DFT results

formula & space group & case & method & remark & E$_{form}$ [eV] \\
\hline
trigonal ThHf$_{2}$O$_{6}$ & No. 162 & Hf$_{\mathrm{i}}^{0}$, 27-atom supercell, referenced to the pure elements & r²SCAN+D3(BJ)-ATM & - & 3.97 \\
trigonal ordered Si$_{0.5}$Ge$_{0.375}$Sn$_{0.125}$ & No. 156 & v$_{\mathrm{Si}}^{0}$ (next to 4 Si), 32-atom supercell, referenced to the pure elements & vdW-DF-cx & doubtful: it includes the strain energy of another functional's geometry & 3.00 \\
trigonal Te & No. 152 & F$_{\mathrm{i}}^{0}$, 27-atom supercell, referenced to the pure elements & LDA & doubtful: it includes the strain energy of another functional's geometry & -1.97 \\
monoclinic ordered Si$_{0.5}$Ge$_{0.5}$ & No. 11 & Si$_{\mathrm{Ge}}^{0}$ (next to 1 Ge and 3 Si), +2% equibiaxial strain in (001) ∥ cubic {110}, supercell size: 64 atoms, μ at the Ge-rich limit & PBEsol & doubtful & 0.00 \\
tetragonal Ga$_{2}$S$_{2}$Te & No. 109 & Li$_{\mathrm{i}}^{0}$, 30-atom supercell, referenced to the pure elements & PBEsol & doubtful: it includes the strain energy of another functional's geometry & -0.52 \\
monoclinic ordered Hf$_{0.4}$Zr$_{0.2}$Ti$_{0.4}$N & No. 12 & Hf$_{\mathrm{Ti}}^{0}$, 30-atom supercell, referenced to the pure elements & RPBE & doubtful: it includes the strain energy of another functional's geometry & 0.24 \\
tetragonal ZrTi$_{2}$N$_{3}$ & No. 139 & v$_{\mathrm{Ti}}^{0}$, 30-atom supercell, referenced to the pure elements & r2SCAN & - & 2.42 \\
hexagonal Ti$_{5}$Ge$_{3}$ & No. 193 & v$_{\mathrm{Ti}}^{0}$ (8-fold site), Ge-rich limit, 32-atom supercell & PBE & doubtful: it includes the strain energy of another functional's geometry & 0.93 \\